First-principles data

- α-cristobalite SiO2(101) with a single-silanol surface concentration of 4.9 × 10¹⁴ cm⁻², reaction O-SiH3* + tBuOH → O-SiH2(OtBu)* + H2 (co-reactant's ligand exchange; following O-H* + SiH3(NiPr2) → O-SiH3* + HNiPr2; the grafted Si is bonded to one O of the surface), lateral cell size 1.63 nm²: r2SCAN+rVV10 (remark: charges from the smooth valence density) Bader charge of the reacting Si atom at the transition state 2.90 e
- bare monoclinic-phase HfO2 (-111) substrate, surface Hf atom (bonded to 6 O, and to O of the adsorbate; 0.9 Å below the adsorbate-free surface's top heavy atom; one of 2 alike) beside intact adsorbed CoCp(CO)2, at a coverage of 0.76/nm²: PBEsol ΔSCF on r2SCAN+rVV10 geometries (remark: its lab check passed, but had no case like this; less sure, as electrons probably drifted into a level that the hole pulls down; less sure for a transition metal in a compound) core-level Hf 4f7/2 binding-energy shift (relative to the substrate's own line) 0.03 eV